We ran optPBE-vdW on rhombohedral TiCo2Al2 in R3m (remark: doubtful: it includes the strain energy of another functional's geometry) and found that its formation energy is -0.18 eV/atom. When orthorhombic TaTiW2 in Pmmm (3 + 3 superlattice) is calculated with PET-MAD-S 1.6 (machine-learned potential), the bulk modulus is 193 GPa. We ran HSE06 on NiIr2Si2 in P-3m1 and found that its formation energy is -0.66 eV/atom. We ran r2SCAN+D3(BJ) on ZrSnS4 in C2/m and found that its formation energy is -1.16 eV/atom.